ZnPtCoZr (F-43m) | PBEsol | atomic volume 14.9 A^3/atom
AlGa2Mn3 (Cmmm) | r2SCAN+rVV10 | atomic volume 13.3 A^3/atom
CaSb2S4 (R-3m) | r2SCAN+D3(BJ) | atomic volume 24.0 A^3/atom
ordered Y2In1.5Ga0.5Se (Pm), +2.4% uniaxial deformation along [010] | PBEsol | atomic volume 24.2 A^3/atom
Al2Co3Zn (P4/mmm) | SCAN | atomic volume 11.2 A^3/atom
SiCl3 (R-3), 8 GPa | PBEsol+D3 | atomic volume 20.2 A^3/atom
Y6C3Se2S (C2/m), 1.5 GPa | r2SCAN+SOC | atomic volume 19.6 A^3/atom
Al3As2Sb (I-4m2) | PET-OMat-S+D3(BJ) (machine-learned potential) | atomic volume 24.8 A^3/atom
Al4NiSi (P4/mmm) | TM | atomic volume 16.0 A^3/atom
K3P (P63/mmc) | BEEF-vdW | atomic volume 37.2 A^3/atom
ZnMg2C3N6 (C2/m), 16 GPa | PBEsol | atomic volume 9.2 A^3/atom
Nb2SiP (P4mm) | r2SCAN-L | atomic volume 16.0 A^3/atom
full-Heusler GaMnCo2, +1% equibiaxial strain in (111) | r2SCAN | atomic volume 11.6 A^3/atom
CdSr2I6 (P-31m), 1.5 GPa | HSE06+D3 | atomic volume 39.7 A^3/atom
Nb4W3Mo2 (P-3m1) | PET-OMAD-S (machine-learned potential) | atomic volume 16.4 A^3/atom
Ca4ClF3At4 (I-42m) | r2SCAN+D3(BJ) | atomic volume 27.2 A^3/atom
Si2CGe (P-4m2), 2.5 GPa | PET-MAD-S 1.6 (machine-learned potential) | atomic volume 14.7 A^3/atom
PdRb2F2Cl2 (Pmm2) | PET-MAD-S 1.6 (machine-learned potential) | atomic volume 25.4 A^3/atom
ordered Ga0.5Al0.5P0.5Sb0.5 (P-4m2) | PET-MAD-S 1.6+D3(BJ) (machine-learned potential) | atomic volume 24.1 A^3/atom
CdCuCsS2 (Cmme) | LDA | atomic volume 24.2 A^3/atom
ordered Sn0.4Ge0.2Si0.4 (R-3m), +0.8% equibiaxial strain in (0001) | PET-MAD-S 1.6 (machine-learned potential) | atomic volume 26.5 A^3/atom
SnGaInSrO6 (R3) | PBEsol | atomic volume 12.6 A^3/atom
ordered AcLuTe2.5S0.5 (Cm) | HSE06 | atomic volume 32.9 A^3/atom
RbCl2F (P4/mmm) | BEEF-vdW | atomic volume 29.3 A^3/atom